Computed values

At the ωB97M-V//ωB97X-D3(BJ) level, the gas-phase DEA process e⁻ + Ba(OH) → Ba + OH⁻ (remark: not checked against measurements) shows a thermochemical onset at 0 K of 2.69 eV.
According to ωB97M-V//ωB97X-D3(BJ), the gas-phase dissociative electron attachment e⁻ + styrene → C8H7 (SMILES [CH]=Cc1ccccc1) + H⁻ (remark: not checked against measurements) has a thermochemical onset at 0 K of 3.97 eV.
According to B2GP-PLYP-D3(BJ)//ωB97X-D3(BJ), the reaction AlBr₂(g) + e⁻ → AlBr⁺(g) + Br⁻(g) + e⁻ (remark: not checked against measurements) has a thermochemical onset at 0 K of 8.08 eV.
According to B2GP-PLYP-D3(BJ)//ωB97X-D3(BJ), the ionizing collision of an electron with a free VS₂ molecule producing VS + S⁺ + 2e (remark: not checked against measurements; spin-contaminated) has a thermochemical onset at 0 K of 14.46 eV.
According to ωB97M-V//ωB97X-D3(BJ), the gas-phase dissociative ionization e⁻ + Si(NMe2)3(OH) → Si(NMe2)3 + OH⁺ + 2 e⁻ (remark: not checked against measurements) has a thermochemical onset at 0 K of 18.77 eV.
At the PBE0-D3(BJ)//ωB97X-D3(BJ) level, the gas-phase dissociative ionization e⁻ + Re(OMe) → Re⁺ + OCH3 + 2 e⁻ (remark: not checked against measurements) shows a thermochemical onset at 0 K of 10.30 eV.
At the PBE0-D3(BJ)//ωB97X-D3(BJ) level, the gas-phase dissociative electron attachment e⁻ + MoO2Cl2(NHMe2) → MoO2Cl(NHMe2)⁻ + Cl (remark: not checked against measurements) shows a thermochemical onset at 0 K of 2.23 eV.
According to CCSD(T)//ωB97X-D3(BJ), the FeCl(CO) + Cl⁻ channel of DEA to gaseous FeCl₂(CO) (remark: not checked against measurements) has a thermochemical onset at 0 K of 0.12 eV.
According to ωB97M-V//ωB97X-D3(BJ), the gas-phase dissociative electron attachment e⁻ + SiF2Br → SiF2 + Br⁻ (remark: not checked against measurements) has a thermochemical onset at 0 K of -1.54 eV.
According to PBE0-D3(BJ)//ωB97X-D3(BJ), the gas-phase DEA reaction TaOCl₃ + e⁻ → TaOCl₂⁻ + Cl (remark: not checked against measurements) has a thermochemical onset at 0 K of 3.07 eV.
According to r²SCAN-D4//ωB97X-D3(BJ), the gas-phase dissociative ionization e⁻ + PH(NHMe)2 → PH(NHMe) + NHMe⁺ (rearranged) + 2 e⁻ (remark: not checked against measurements) has a thermochemical onset at 0 K of 9.02 eV.
At the r²SCAN-D4//ωB97X-D3(BJ) level, the gas-phase dissociative electron attachment e⁻ + HfCl(OMe) → HfCl + OCH3⁻ (remark: not checked against measurements; the spin-orbit correction may lower a closed shell slightly too much) shows a thermochemical onset at 0 K of 3.89 eV.
At the PBE0-D3(BJ)//ωB97X-D3(BJ) level, the CF₃CF₂CF₂CF₂CF₂ + F⁻ channel of DEA to gaseous C₅F₁₂ (parent molecule: perfluoropentane) (remark: not checked against measurements) shows a thermochemical onset at 0 K of 1.89 eV.
At the r²SCAN-D4//ωB97X-D3(BJ) level, the gas-phase dissociative electron attachment e⁻ + SbEt3 → SbEt2⁻ + C2H5 (remark: not checked against measurements) shows a thermochemical onset at 0 K of 1.20 eV.
According to PBE0-D3(BJ)//ωB97X-D3(BJ), the MgI + Cl⁻ channel of DEA to gaseous MgClI (remark: not checked against measurements) has a thermochemical onset at 0 K of 1.05 eV.
According to PBE0-D3(BJ)//ωB97X-D3(BJ), dissociative electron ionisation of an isolated GeH molecule into Ge⁺, neutral H and 2 outgoing electrons (remark: not checked against measurements) has a thermochemical onset at 0 K of 10.56 eV.
At the PBE0-D3(BJ)//ωB97X-D3(BJ) level, the gas-phase dissociative ionization e⁻ + AlMe2(SiCl3) → AlMe2⁺ + SiCl3 + 2 e⁻ (remark: not checked against measurements) shows a thermochemical onset at 0 K of 9.27 eV.
At the ωB97M-V//ωB97X-D3(BJ) level, the gas-phase dipolar dissociation e⁻ + Ge(CF₃) → Ge⁺ + CF₃⁻ + e⁻ (remark: not checked against measurements) shows a thermochemical onset at 0 K of 8.45 eV.
According to ωB97M-V//ωB97X-D3(BJ), the gas-phase dissociative electron attachment e⁻ + GeOCl → GeCl⁻ + O (remark: not checked against measurements) has a thermochemical onset at 0 K of 2.71 eV.
According to r²SCAN-D4//ωB97X-D3(BJ), the gas-phase ion-pair formation e⁻ + SiMe3(dmp) → SiMe2(dmp)⁺ + CH3⁻ + e⁻ (dmp: 3-dimethylaminopropyl) (remark: not checked against measurements) has a thermochemical onset at 0 K of 7.48 eV.
According to B2GP-PLYP-D3(BJ)//ωB97X-D3(BJ), the WI₂ + O⁻ channel of DEA to gaseous WOI₂ (remark: not checked against measurements) has a thermochemical onset at 0 K of 6.53 eV.
At the PBE0-D3(BJ)//ωB97X-D3(BJ) level, the gas-phase DEA reaction SnOCl + e⁻ → SnO⁻ + Cl (remark: not checked against measurements) shows a thermochemical onset at 0 K of 1.37 eV.
According to PBE0-D3(BJ)//ωB97X-D3(BJ), the gas-phase ion-pair formation e⁻ + InMe2I → InMeI⁺ + CH3⁻ + e⁻ (remark: not checked against measurements) has a thermochemical onset at 0 K of 9.26 eV.
At the r²SCAN-D4//ωB97X-D3(BJ) level, dissociative electron ionisation of an isolated LiBr molecule into Li⁺, neutral Br and 2 outgoing electrons (remark: not checked against measurements) shows a thermochemical onset at 0 K of 9.57 eV.
At the CCSD(T)//ωB97X-D3(BJ) level, the gas-phase dissociative ionization e⁻ + SiH2(PH3) → SiH(PH3)⁺ + H + 2 e⁻ (remark: not checked against measurements) shows a thermochemical onset at 0 K of 10.07 eV.
According to r²SCAN-D4//ωB97X-D3(BJ), the fragmentation of an isolated Co(OH)₂ molecule into Co(OH)⁻ and OH upon electron attachment (remark: not checked against measurements) has a thermochemical onset at 0 K of 3.10 eV.
According to ωB97M-V//ωB97X-D3(BJ), the reaction IrOBr₂(g) + e⁻ → IrBr₂⁺(g) + O⁻(g) + e⁻ (remark: not checked against measurements; a ground state's spin is unsure) has a thermochemical onset at 0 K of 12.33 eV.
According to PBE0-D3(BJ)//ωB97X-D3(BJ), the ionizing collision of an electron with a free IrO₂H molecule producing Ir(O)H + O⁺ + 2e (remark: not checked against measurements) has a thermochemical onset at 0 K of 19.52 eV.
At the B2GP-PLYP-D3(BJ)//ωB97X-D3(BJ) level, the Ru(NH₂) + Cl⁻ channel of DEA to gaseous RuCl(NH₂) (remark: not checked against measurements) shows a thermochemical onset at 0 K of 0.57 eV.
At the B2GP-PLYP-D3(BJ)//ωB97X-D3(BJ) level, the ionizing collision of an electron with a free SbF₃ molecule producing SbF₂ + F⁺ + 2e (remark: not checked against measurements) shows a thermochemical onset at 0 K of 22.30 eV.
According to ωB97M-V//ωB97X-D3(BJ), the gas-phase ion-pair formation e⁻ + Hf(NEt2)2 → Hf(NEt2)⁺ + NEt2⁻ + e⁻ (remark: not checked against measurements) has a thermochemical onset at 0 K of 8.82 eV.
At the r²SCAN-D4//ωB97X-D3(BJ) level, the gas-phase dissociative electron attachment e⁻ + MoO2Cl(OEt) → MoO2Cl + OEt⁻ (remark: not checked against measurements) shows a thermochemical onset at 0 K of 2.69 eV.